r²SCAN on HSE06 geometries run on monoclinic gallium sesquioxide, Al–Zn defect pair (Al_Ga–Zn_Ga), charge +1, spin 1, on the Ga site with 4 O at a mean 1.84 Å and the Ga site with 6 O at a mean 2.00 Å, about C1 symmetry, nucleus: Ga with 4 O at 1.81 to 1.91 Å, 4.82 Å from the atom with the most spin finished: e²qQ/h for ⁶⁹Ga = 27.4 MHz, net unpaired spin inside the atomic Voronoi polyhedron = -0.006 electrons
r²SCAN on HSE06 geometries run on wurtzite gallium mononitride (P6₃mc), substitutional Pb on the Ga site (Pb_Ga), charge 0, spin 1/2, about C3v symmetry, nucleus: Ga with 4 N at 1.92 to 1.95 Å, 1.92 Å from the atom with the most spin, mean of 3 alike finished: e²qQ/h for ⁶⁹Ga = -6.70 MHz, net unpaired spin inside the atomic Voronoi polyhedron = -0.001 electrons